clean TiN (100) facet, bis(ethylcyclopentadienyl)ruthenium adsorbed on a full inhibitor layer of aniline (bound by aniline → C6H6N* + ½ H2; 4.5 per nm²), 1.78 nm² cell
functional: r2SCAN+rVV10
shortest distance from the molecule's Ru to an inhibitor's H: 3.14 angstrom
vertical position of the precursor's Ru atom relative to the topmost non-hydrogen atom of the unperturbed layer, positive above: 3.5 angstrom
net molecular charge in the adsorbed state (Bader partitioning): 0.01 e